DFT results

Formula & Symmetry & System & Functional & Result \\
\hline
Al2 P1 Sb1 & I$\bar{4}$2d, tetragonal & - & r2SCAN+rVV10 & lattice thermal conductivity along the most conductive direction at 300 K (BTE, r2SCAN) 32.77 W m⁻¹ K⁻¹ \\
Cs2 Mg3 Te4 & Ibam, orthorhombic & - & r2SCAN+rVV10 & calculated E$_{P}$ at the smallest direct gap 0.00 eV \\
In4GeSe4 & Pa-3 & - & r2SCAN+rVV10 & calculated direct gap E$_{g}$^dir 1.16 eV \\
inverse perovskite Sc$_{3}$InN & - & - & r²SCAN & line resistivity at 8 nm linewidth and 300 K (square cross-section, r2SCAN with any spin-orbit coupling correction) 49.0 μΩ·cm; Drude momentum relaxation time of electrons at 300 K in r2SCAN, with any spin-orbit coupling correction included 25.9 fs; phonon contribution to the resistivity at 77 K from Ziman's formula with the r2SCAN functional and any spin-orbit coupling (SOC) correction 1.60 μΩ·cm; Drude plasma frequency from r2SCAN, SOC-corrected where applicable 2.97 eV; phonon-limited TCR at 300 K (r2SCAN, including any SOC correction) 0.423 % per K; resistivity along the most resistive direction divided by that along the least resistive (r²SCAN, any spin-orbit correction included) 1.00 \\
Rh4 Si2 Zn1 & P4/mmm, tetragonal & (100) face & r²SCAN & surface energy 1.91 J m⁻² \\
Au2 H1 Pd3 & Imm2, orthorhombic & - & r²SCAN & E$_{f}$ -0.10 eV atom⁻¹ \\
chalcopyrite ZnGeAs2 & I-42d & - & a photodiode's simulation (drift-diffusion, with HSE06's gap and carriers and r2SCAN+rVV10's spectrum) & photodiode f$_{3dB}$ 110.41 GHz; J$_{sat}$ 44937.3 A/cm² \\
chalcopyrite cadmium silicon arsenide & - & - & Meep, on r2SCAN+rVV10 with the gap of HSE06 & polarization extinction ratio (PER) of the wire grid at 193 nm 20.8 dB; transmittance of the wire-grid polariser at a wavelength of 193 nm 34 % \\
Sb2 Sr1 Zn1 & P4/nmm, tetragonal & - & r2SCAN+rVV10 & E$_{f}$ -0.69 eV atom⁻¹ \\
Ge3 Se2 Te1 & P3m1, trigonal & - & AMSET without the carriers' screening of phonons (r2SCAN's bands fitted to HSE06's, with spin-orbit coupling) & p-type Seebeck coefficient S (10¹⁹ cm⁻³, 600 K, AMSET) 365 μV K⁻¹; intrinsic hole–polar-phonon scattering rate at 600 K 64.6 per ps; POP share of the total hole scattering rate at 600 K (pure crystal) 66 % \\
HgCd4Ga2Se8 & I-4m2 & - & HSE & calculated band gap 1.50 eV \\
B1 Cs3 S3 & P2$_{1}$/c, monoclinic & - & r²SCAN & shear modulus of elasticity 7 GPa; Young's modulus 19 GPa \\